In experiments on As2Te3 (monoclinic, P21/c), the hole mass is 0.5 m_e (density-of-states). Calculations on As2Te3 [Pnma] with DFT (LDA) (remark: doubtful: the gap is so narrow that the bands may be inverted) yield a hole mass (harmonic mean over directions) of 0.189 m_e.

With DFT (r2SCAN), we obtain for intermetallic Ag$_7$Tl [Fm-3m, cubic] a bulk modulus of 92 GPa.

With vdW-DF2, we obtain for CI$_2$OS [P2$_1$/c, monoclinic] a calculated band gap of 1.25 eV.

With DFT (PBEsol), we obtain for Al2CrTeO8 [Cmmm] a formation energy of -2.16 eV per atom.

Calculations on Ac$_2$SH$_4$ [R-3m, rhombohedral] with SevenNet-0 (machine-learned potential) yield a lowest optical phonon at the zone centre (negative if imaginary) of 55.15 cm⁻¹.

With MVS, we obtain for Ca$_5$P$_8$ (calcium phosphide) [C2/m, monoclinic] (-1% equibiaxial strain in (001)) a calculated smallest direct gap of 1.587 eV.

Calculations on intermetallic Co$_3$PtNi$_2$ [P2/m, monoclinic] with DFT (PBEsol) yield a lattice constant a of 4.373 Å, a lattice constant b of 2.544 Å, a lattice constant c of 6.126 Å, a density of 11.92 g/cm³, a mean distance to the nearest neighbour of 2.446 Å and a β of the conventional cell of 90.76 °.

With optB88-vdW, we obtain for Y$_2$Zr$_2$S$_7$ (yttrium zirconium sulfide) [C2/m, monoclinic] a calculated band gap of 1.67 eV.